OH-terminated amorphous SiO$_2$ (4.1 OH nm⁻²), tetrakis(tert-butoxo)hafnium adsorbed on a full inhibitor layer of (dimethylamino)trimethylsilane (bound by SiMe3(NMe2) + H* → SiC3H9* + C2H7N; 2.8 per nm²), less one molecule per cell,, surface cell area 1.45 nm², p = 10 Pa by transition-state theory on optB88-vdW//r2SCAN+rVV10 (remark: not checked against measurements; one patch of a glass that a learned potential made; the slab has a lower form; with estimated vibrations) => log10 of the equilibrium fractional coverage by the intact molecule, ignoring reactions (250 °C) -4.6